Task: estimate the r2SCAN+rVV10 result for CaSiP$_{2}$ (Fdd2, No. 43).
Answer: shear modulus 32 GPa and Young's modulus 83 GPa

Q: What does HSE06 give for Be$_{2}$TiO$_{4}$ (R$\bar{3}$, No. 148)?
A: The calculated least direct gap is 5.71 eV, the density is 3.16 g/cm³ and the energy above competing phases is 81 meV/atom.